Calculations on La4Cu4As3P (Imm2) with PBEsol yield a volume of 20 Å³/atom.
Calculations on Nb6GaCo (Pm-3) with PBEsol yield a density of states within about 0.2 eV of the Fermi level of 1.226 states/eV per atom, a spin polarisation near the Fermi level of 10.64 % and a largest spin moment on one atom of 0.305 μB.
Calculations on Ba4Ge3O10 (I4/mmm) with HSE06 yield a calculated smallest direct gap of 2.199 eV.
With LDA+SOC, we obtain for MnAu6Li (C2/m) a density of states within about 0.2 eV of the Fermi level of 0.361 states/eV per atom, a largest spin moment on one atom of 3.792 μB and a largest orbital moment on one atom, in size of 0.017 μB.
Calculations on Sc3Al (Pm-3m) with r²SCAN yield an elastic constant C44 of 55.69 GPa, a Poisson's ratio (Hill average) of 0.224, a longitudinal speed of sound in a polycrystal of 6.332 km/s, a transverse speed of sound in a polycrystal of 3.775 km/s and an elastic Debye temperature of 446.2 K.
Calculations on Al5P2As3 (I-4m2) with HSE06 yield a lattice constant a of 3.956 Å, a lattice constant c of 27.94 Å, a density of 3.202 g/cm³, a mean distance to the nearest neighbour of 2.416 Å, a shortest distance from Al to its first shell of neighbours of 2.388 Å and a longest distance from Al to its first shell of neighbours of 2.445 Å.
With PBEsol, we obtain for Bi6Se5 (C2/m) a density of states within about 0.4 eV of the Fermi level of 0.440 states/eV per atom, a shear modulus (Hill average) of 17.59 GPa, a Young's modulus (Hill average) of 46.48 GPa, a Poisson's ratio (Hill average) of 0.321, a longitudinal speed of sound in a polycrystal of 2.735 km/s and a transverse speed of sound in a polycrystal of 1.404 km/s.
With r²SCAN, we obtain for Tl2AgSb (Amm2) (under 2 GPa pressure) a calculated band gap of 0.0 eV.
With LDA, we obtain for MgAuSb (F-43m) a density of states within about 0.2 eV of the Fermi level of 0.176 states/eV per atom and a mean Fermi velocity of 7.020 10⁵ m/s.
With r²SCAN+D3(BJ), we obtain for C4H8Cl2N8Zn (P21/c) (under 6 GPa pressure) (remark: doubtful) a hole mass (harmonic mean over directions) of 5.582 m_e.
With Stillinger-Weber (force field), we obtain for Cd2HgS2Te (Imm2) a volume of 28 Å³/atom.
With optB88-vdW, we obtain for Ta3ReS6Se2 (Imm2) a density of states within about 0.4 eV of the Fermi level of 0.368 states/eV per atom.
With HSE12, we obtain for Sr2AlNbO6 (P4/mmm) a calculated band gap of 2.3 eV.
With PET-MAD-S 1.6 (machine-learned potential), we obtain for Hf2Ti2MoIr3 (I-4m2) (-0.5% biaxial strain in the (001) plane) a volume of 16 Å³/atom.
With r²SCAN, we obtain for W2Se (C2/m) (remark: doubtful: it includes the strain energy of another functional's geometry) an energy of formation of 0.1 eV/atom.
Calculations on CrNi2Rh (P4/mmm) with r²SCAN (remark: doubtful) yield a volume of 12 Å³/atom.